DFT results

crystal, space group, functional, result
Tl₂PdHgF₆, C2/m, r2SCAN, hole conductivity effective mass (directional harmonic mean) 1.392 m_0
ordered CaS₀.₂₅Se₀.₇₅, P4/mmm, r2SCAN, density 3.494 g/cm3; ⟨d_NN⟩ 2.909 angstrom; a-axis lattice constant 4.164 angstrom; c-axis length 11.77 angstrom; mean Ca-site bond distance (CN = 6) 2.944 angstrom